Computed values

Au2InTe3 (space group Cc), at 300 K
functional: r2SCAN+rVV10
wavenumber below which vibrational modes carry 50% of the heat current: 15 1/cm
wavenumber below which vibrational modes carry 90% of the heat current: 48 1/cm

V4Al23 (space group P6_3/mmc), temperature: 300 K
functional: DFT (r2SCAN)
wavenumber below which vibrational modes carry 50% of the heat current: 78 1/cm
wavenumber below which vibrational modes carry 90% of the heat current: 191 1/cm

Ni3PtO2(BO3)2 (space group C2/m), temperature: 300 K
functional: r2SCAN+U
wavenumber below which vibrational modes carry 50% of the heat current: 80 1/cm
wavenumber below which vibrational modes carry 90% of the heat current: 177 1/cm

Hf2ZrPd4Sb4 (space group I-42m), temperature: 600 K
functional: DFT (r2SCAN)
wavenumber below which vibrational modes carry 50% of the heat current: 41 1/cm
wavenumber below which vibrational modes carry 90% of the heat current: 93 1/cm

NiMnP2O7 (space group C2), temperature: 300 K
functional: r2SCAN+U
wavenumber below which vibrational modes carry 50% of the heat current: 133 1/cm
wavenumber below which vibrational modes carry 90% of the heat current: 391 1/cm

hetaerolite (ZnMn2O4), temperature: 600 K
functional: r2SCAN+U
wavenumber below which vibrational modes carry 50% of the heat current: 75 1/cm
wavenumber below which vibrational modes carry 90% of the heat current: 263 1/cm

Ba3GaS4Cl (space group Pnma), at 300 K
functional: r2SCAN+rVV10
wavenumber below which vibrational modes carry 50% of the heat current: 31 1/cm
wavenumber below which vibrational modes carry 90% of the heat current: 90 1/cm

Sr2PtTiO6 (space group P21/c), at 600 K
functional: DFT (r2SCAN)
wavenumber below which vibrational modes carry 50% of the heat current: 76 1/cm
wavenumber below which vibrational modes carry 90% of the heat current: 301 1/cm

Au3SnP7 (space group P2_1/m), temperature: 600 K
functional: DFT (r2SCAN)
wavenumber below which vibrational modes carry 50% of the heat current: 31 1/cm
wavenumber below which vibrational modes carry 90% of the heat current: 211 1/cm

Zn3TeS2 (space group Cc), temperature: 600 K
functional: DFT (r2SCAN)
wavenumber below which vibrational modes carry 50% of the heat current: 42 1/cm
wavenumber below which vibrational modes carry 90% of the heat current: 65 1/cm

BaMn(BO3)2 (space group R-3), temperature: 300 K
functional: r2SCAN+U
wavenumber below which vibrational modes carry 50% of the heat current: 58 1/cm
wavenumber below which vibrational modes carry 90% of the heat current: 306 1/cm

SrLaCoO4 (space group I4mm), at 600 K
functional: r2SCAN+U
wavenumber below which vibrational modes carry 50% of the heat current: 69 1/cm
wavenumber below which vibrational modes carry 90% of the heat current: 282 1/cm

CrP2Se6 (space group R3), temperature: 600 K
functional: r2SCAN+rVV10
wavenumber below which vibrational modes carry 50% of the heat current: 35 1/cm
wavenumber below which vibrational modes carry 90% of the heat current: 92 1/cm

RhTe6I3 (space group R-3c), temperature: 300 K
functional: r2SCAN+rVV10
wavenumber below which vibrational modes carry 50% of the heat current: 26 1/cm
wavenumber below which vibrational modes carry 90% of the heat current: 104 1/cm

Ba2RhNbO6 (space group P6_3/mmc), temperature: 300 K
functional: DFT (r2SCAN)
wavenumber below which vibrational modes carry 50% of the heat current: 61 1/cm
wavenumber below which vibrational modes carry 90% of the heat current: 219 1/cm

Eu2GeOsO8 (space group C2), temperature: 600 K
functional: DFT (r2SCAN)
wavenumber below which vibrational modes carry 50% of the heat current: 53 1/cm
wavenumber below which vibrational modes carry 90% of the heat current: 133 1/cm

BiTeI (space group P3m1), temperature: 300 K
functional: r2SCAN+rVV10
wavenumber below which vibrational modes carry 50% of the heat current: 31 1/cm
wavenumber below which vibrational modes carry 90% of the heat current: 68 1/cm

ZnAl2GeN4 (space group I-42m), temperature: 600 K
functional: DFT (r2SCAN)
wavenumber below which vibrational modes carry 50% of the heat current: 100 1/cm
wavenumber below which vibrational modes carry 90% of the heat current: 295 1/cm

BiRhO3 (space group R3c), temperature: 600 K
functional: DFT (r2SCAN)
wavenumber below which vibrational modes carry 50% of the heat current: 49 1/cm
wavenumber below which vibrational modes carry 90% of the heat current: 206 1/cm

CaAl2SiO6 (space group Cc), temperature: 600 K
functional: DFT (r2SCAN)
wavenumber below which vibrational modes carry 50% of the heat current: 94 1/cm
wavenumber below which vibrational modes carry 90% of the heat current: 338 1/cm

ZnNi2F6 (space group P4_2/mnm), temperature: 300 K
functional: r2SCAN+U
wavenumber below which vibrational modes carry 50% of the heat current: 84 1/cm
wavenumber below which vibrational modes carry 90% of the heat current: 197 1/cm

NbSe3 (space group P21/m), at 300 K
functional: r2SCAN+rVV10
wavenumber below which vibrational modes carry 50% of the heat current: 38 1/cm
wavenumber below which vibrational modes carry 90% of the heat current: 132 1/cm

LaI3 (space group Cmcm), temperature: 300 K
functional: r2SCAN+rVV10
wavenumber below which vibrational modes carry 50% of the heat current: 32 1/cm
wavenumber below which vibrational modes carry 90% of the heat current: 94 1/cm

Gd3MnGaS7 (space group P6_3), temperature: 300 K
functional: DFT (r2SCAN)
wavenumber below which vibrational modes carry 50% of the heat current: 34 1/cm
wavenumber below which vibrational modes carry 90% of the heat current: 75 1/cm

La2CoAlO6 (space group R-3), temperature: 300 K
functional: r2SCAN+U
wavenumber below which vibrational modes carry 50% of the heat current: 112 1/cm
wavenumber below which vibrational modes carry 90% of the heat current: 369 1/cm

Eu2BN2Br (space group R-3m), at 600 K
functional: DFT (r2SCAN)
wavenumber below which vibrational modes carry 50% of the heat current: 55 1/cm
wavenumber below which vibrational modes carry 90% of the heat current: 91 1/cm

LiHgPO4 (space group P-42_1m), temperature: 300 K
functional: r2SCAN+rVV10
wavenumber below which vibrational modes carry 50% of the heat current: 50 1/cm
wavenumber below which vibrational modes carry 90% of the heat current: 142 1/cm

CuAu-ordered Ga2SbAs (space group P-4m2), at 600 K
functional: r2SCAN+rVV10
wavenumber below which vibrational modes carry 50% of the heat current: 49 1/cm
wavenumber below which vibrational modes carry 90% of the heat current: 107 1/cm

RbMgBO3 (space group P2_13), temperature: 600 K
functional: DFT (r2SCAN)
wavenumber below which vibrational modes carry 50% of the heat current: 44 1/cm
wavenumber below which vibrational modes carry 90% of the heat current: 161 1/cm

ZnSnSbAs (space group Cc), temperature: 600 K
functional: r2SCAN+rVV10
wavenumber below which vibrational modes carry 50% of the heat current: 32 1/cm
wavenumber below which vibrational modes carry 90% of the heat current: 86 1/cm

AgCuHgSnS4 (space group I-4), at 300 K
functional: DFT (r2SCAN)
wavenumber below which vibrational modes carry 50% of the heat current: 22 1/cm
wavenumber below which vibrational modes carry 90% of the heat current: 92 1/cm

alpha-Li2MnSnS4, temperature: 300 K
functional: DFT (r2SCAN)
wavenumber below which vibrational modes carry 50% of the heat current: 40 1/cm
wavenumber below which vibrational modes carry 90% of the heat current: 84 1/cm